Task: estimate the DD-PBE0 + transition-state theory with r2SCAN prefactors result for hydrogen interstitial defect in a-In-Zn-O, In/Zn = 1/1 (162-atom supercell, sample 7) (remark: a learned potential made the glass; the activation energy is too high, to judge by measurements).
Answer: log10 D (cm²/s) at 100 °C, q = +1 -16.9, log10 D (cm²/s) at 200 °C, q = +1 -13.6, log10 D (cm²/s) at 300 °C, q = +1 -11.5 and log10 D (cm²/s) at 400 °C, q = +1 -10.0